Simulation summary

Formula  Space group  Functional  Compression modulus [GPa]
Cd2Pb2Se5Sn  R-3m  PET-OMAD-S (machine-learned potential)  56